RbCsS in F-43m by vdW-DF-cx -> formation energy -1.10 eV per atom
Ti5TaAlSnO in Pmn21, (010) surface by r2SCAN meta-GGA -> surface energy 1.82 J/m²